Computed values

HfCrRuAl [F4̄3m], ↑↑↓↓ spin order | MN12-SX | largest spin moment on one atom: 3.179 μB
CrGaB2O6 [R-3], +0.75% uniaxial strain along [0001] | rSCAN | largest spin moment on one atom: 2.741 μB
Na₃CrI₆ [P3̄1c] | r²SCAN+rVV10 | largest spin moment on one atom: 3.117 μB
Cs₂NiRhS₄ [P2/c] | HSE12 | largest spin moment on one atom: 1.404 μB